First-principles data

compound	symmetry	functional	bulk modulus K [GPa]	expt.
ScAlSi2O7	C2	DFT (PBE)	166	-
cubic Nb4C3N	Pm-3m, #221	PET-MAD-S 1.6 (machine-learned potential)	244	-
face-centered cubic Pt	-	DFT (r2SCAN)	272	bulk modulus = 282.7 GPa (fcc, 298 K, derived from single-crystal elastic constants)
cubic ordered AlSb0.25P0.75	P-43m, #215	PET-OMAD-S (machine-learned potential)	72	-